{"formula": "Tl5Br4F", "sg": "#139", "xc": "r2SCAN+rVV10", "electron DOS effective mass [m_0]": 4.1, "conduction-band effective DOS at 300 K [cm⁻³]": 2.1e+20, "energy separation to the next conduction band [eV]": 0.46, "hole effective mass [m_0]": 0.75, "hole DOS effective mass [m_0]": 1.8, "hole effective density of states (Nv) at 300 K [cm⁻³]": 6.3e+19}